indium gallium zinc oxide (InGaZnO4) (P2/m, No. 10), N–vacancy defect pair (N_O–V_O), Ga and Zn ordered in rows, charge 0, spin 1/2, on the O site with 2 Ga and 2 Zn at a mean 1.99 Å and the O site with 2 Ga and 2 Zn at a mean 2.03 Å, about C1 symmetry, nucleus: In with 6 O at 2.16 to 2.24 Å, 4.85 Å from the atom with the most spin | DD-PBE0 on HSE06 geometries (remark: this charge is never the stable one) | e²Qq/h of ¹¹⁵In 187 MHz | local spin population from Voronoi analysis 0.002 electrons
bixbyite diindium trioxide, In-site vacancy, charge +1, spin 1, on the In site with 6 O at a mean 2.19 Å, about C1 symmetry, nucleus: In with 6 O at 2.13 to 2.20 Å, 2.17 Å from the atom with the most spin | DD-PBE0 on HSE06 geometries (remark: a lower, rearranged state exists; the state is in doubt) | e²Qq/h of ¹¹⁵In -117 MHz | local spin population from Voronoi analysis -0.004 electrons